Simulation summary

BaPtSi3 in I4mm, Pd substituting for Pt, 1 in 5
functional: HSE06 hybrid DFT
density of states within about 0.4 eV of the Fermi level: 0.283 states/eV per atom

WTlOBr4 in P-1, P substituting for O, 1 in 4
functional: r2SCAN+rVV10
density of states within about 0.4 eV of the Fermi level: 0.437 states/eV per atom

SrLa2Sn2 in P4/mbm, In substituting for Sn, 1 in 12
functional: vdW-DF-cx
density of states within about 0.4 eV of the Fermi level: 0.836 states/eV per atom

HfCo4Al3 in P4/mmm, tetragonal
functional: DFT (PBEsol)
density of states within about 0.4 eV of the Fermi level: 0.587 states/eV per atom
spin polarisation near the Fermi level: 12.05 %
largest spin moment on one atom: 0.208 μB

CuSbAs2 in I-42d
functional: r2SCAN meta-GGA
density of states within about 0.4 eV of the Fermi level: 0.184 states/eV per atom

Sn3Ge2 in F222, orthorhombic, Al replacing Sn (site 2 of 3), 1 in 18
functional: r2SCAN+SOC
density of states within about 0.4 eV of the Fermi level: 0.118 states/eV per atom

V2W in Fd-3m, cubic, Fe replacing W, 25% Fe
functional: DFT (PBEsol)
density of states within about 0.4 eV of the Fermi level: 0.858 states/eV per atom
spin polarisation near the Fermi level: 17.86 %
net spin moment of the cell: 2.626 μB
largest spin moment on one atom: 2.325 μB

MgPd4As2 in P1, triclinic, neutral vacant As site (site 2 of 4), 28-atom cell
functional: r2SCAN meta-GGA
density of states within about 0.4 eV of the Fermi level: 0.374 states/eV per atom

CaAg2Cu9 in C2/m, monoclinic
functional: DFT (PBEsol)
density of states within about 0.4 eV of the Fermi level: 0.328 states/eV per atom

Ir3ZnGa2 in P4/mmm, Mg substituting for Zn, 1 in 4
functional: DFT (PBEsol)
density of states within about 0.4 eV of the Fermi level: 0.206 states/eV per atom

Y3Ru2In in P4/mmm, tetragonal, Zn replacing In, 1 in 4
functional: HSE06 hybrid DFT
density of states within about 0.4 eV of the Fermi level: 0.440 states/eV per atom

Sc2HfB6 in P6/mmm, hexagonal, neutral vacant B site, 27-atom cell
functional: AM05
density of states within about 0.4 eV of the Fermi level: 0.314 states/eV per atom

Ga6Sn in P4/nbm, tetragonal
functional: DFT (PBEsol)
remark: doubtful
density of states within about 0.4 eV of the Fermi level: 0.383 states/eV per atom

Pd9Ni2Au in P4/mmm, tetragonal
functional: r2SCAN meta-GGA
density of states within about 0.4 eV of the Fermi level: 1.147 states/eV per atom
spin polarisation near the Fermi level: -50.31 %
largest spin moment on one atom: 1.104 μB

MgNi2Cu3 in R-3m, rhombohedral
functional: HSE06 hybrid DFT
density of states within about 0.4 eV of the Fermi level: 0.421 states/eV per atom

TiHfCN in P4mm, tetragonal
functional: r2SCAN-L
density of states within about 0.4 eV of the Fermi level: 0.295 states/eV per atom

NiO2F in C2221, neutral F vacancy, 32-atom cell
functional: HSE06 hybrid DFT
density of states within about 0.4 eV of the Fermi level: 0.082 states/eV per atom
spin polarisation near the Fermi level: 99.99 %
net spin moment of the cell: 9 μB
largest spin moment on one atom: 1.609 μB

SrW4O12 in Im-3m, neutral C interstitial, 34-atom cell
functional: r2SCAN+SOC
remark: doubtful: the cell's symmetry or starting geometry may have kept it from a lower structure
density of states within about 0.4 eV of the Fermi level: 0.356 states/eV per atom

BaHfAs2 in P6_3/mmc, hexagonal, neutral vacant Ba site, 32-atom cell
functional: BEEF-vdW
density of states within about 0.4 eV of the Fermi level: 0.272 states/eV per atom

Mg5Sb in Cmmm, orthorhombic
functional: AM05
density of states within about 0.4 eV of the Fermi level: 0.402 states/eV per atom

VW2CN2 in P-6m2, hexagonal
functional: BLYP
density of states within about 0.4 eV of the Fermi level: 0.367 states/eV per atom

PdAu6Sn in P-6m2, Sb substituting for Sn, 1 in 6
functional: r2SCAN meta-GGA
density of states within about 0.4 eV of the Fermi level: 0.310 states/eV per atom

TiCu2Al in P2/m, monoclinic, neutral Al antisite on the Ti site, 36-atom cell
functional: SOGGA
density of states within about 0.4 eV of the Fermi level: 0.754 states/eV per atom

ZnAl5S8 in F-43m, cubic
functional: DFT-LDA
remark: doubtful
density of states within about 0.4 eV of the Fermi level: 0.158 states/eV per atom